PuH3 [#164], Zr_Pu defect, 1 in every 12 substituted
functional: SevenNet-0 (machine-learned potential)
substitutional energy: 1.55 eV